Compound, Symmetry, Case, Method, Result
Li2CuSi, "P6_3/mmc, hexagonal", -, GGA-PBE, ΔH_f -0.2 eV atom⁻¹
chalcopyrite AgFeSe2, I-42d, transition: Néel, r²SCAN+rVV10 fit to orders, T_N^MF (total-energy mapping) 1536 K; θ_CW (fit to energies of magnetic configurations) -2047 K
Li3PdSi2, "I4_1/amd, tetragonal", -, r2SCAN meta-GGA, net spin moment 0.0 Bohr magnetons per atom
NaIrO3, Cmcm, -, r2SCAN meta-GGA, photon-energy span of the optically clear window above the lowest-lying plasmon mode 0.36 eV; hyperbolic bandwidth 1.44 eV; chroma in the L*a*b* color space 16; L* 55; a* -14; CIE 1976 colour parameter b* -7
LaNi2B2C (lanthanum nickel borocarbide), "I4/mmm, tetragonal", -, r2SCAN meta-GGA, net spin moment 0.0 Bohr magnetons per atom
Ni3Be3As2, "R-3m, rhombohedral", -, r2SCAN meta-GGA, ΔH_f -0.2 eV atom⁻¹
SrRh2P2, "I4/mmm, tetragonal", -, r2SCAN meta-GGA, phonon-limited resistivity at 300 K along the most conductive direction (r2SCAN) 35.23 μΩ-cm
Cs2BeMnCl6, "Fm-3m, cubic", -, r²SCAN+rVV10, net spin moment 0.0 Bohr magnetons per atom